Simulation summary

r2SCAN+rVV10 run on RhNiSr₂ in No. 160 finished: magnetic moment = 0.0 μB per atom
r2SCAN run on CuSr₄ in No. 221 finished: magnetic moment = 0.0 μB per atom